At the revPBE level, Li4TaBiNb2O12 (R3) (remark: doubtful: the cell and its end members may not have kept one structure) shows a mixing enthalpy with respect to R3 Li2TaNbO6 and R3 Li2BiNbO6 of 3.110 meV atom⁻¹.